Computed values

- monoclinic C10H18N2NiO8 in P21/c, No. 14: r2SCAN+rVV10 shifted to the HSE06 gap refractive index at 589 nm (at 43° from a) 1.56, refractive index at 589 nm (at 18° from c) 1.75, refractive index at 589 nm (along b) 1.76
- rhombohedral ZrPa3Cs3Te8 in R-3m, No. 166: r2SCAN+rVV10 mean Bader basin volume (Cs) 39.5 Å³, mean Bader basin volume (Pa) 24.0 Å³, mean Bader basin volume (Zr) 17.1 Å³, mean Bader basin volume (Te) 46.2 Å³
- CeMg4N4 in C2/m: DFT-r2SCAN distance to the next valence band 0.41 eV
- hexagonal Mo3Te4Se2 in P-6m2, No. 187: r2SCAN+rVV10 shifted to the HSE06 gap refractive index at 589 nm (across c) 5.34, refractive index at 589 nm (along c) 3.82
- rhombohedral SnInRh3Se2 in R-3m, No. 166: DFT-r2SCAN interband ε2 (0.5 eV) 28, interband ε2 (0.75 eV) 27, interband ε2 (1 eV) 23, interband ε2 (1.25 eV) 33, interband ε2 (1.5 eV) 28, interband ε2 (2 eV) 16
- orthorhombic Al2Pt3Ti in Pmmm, No. 47: DFT-r2SCAN sizes of spin moments (with spin-orbit coupling, Ti) 0.33 μB
- TlH2F3 in C2/c: DFT-r2SCAN electron density of states mass 2.2 m_e, effective density of conduction states at 300 K 7.9e+19 per cm³, distance to the next conduction band 0.39 eV, hole mass 1.7 m_e, hole density of states mass 4.9 m_e, effective density of valence states at 300 K 2.7e+20 per cm³
- rhombohedral Pu3BiK4S8 in R-3m, No. 166: r2SCAN+rVV10 nearest neighbours (Pu–S) 2.81 Å, nearest neighbours (Bi–S) 2.84 Å, nearest neighbours (K–S) 3.17 Å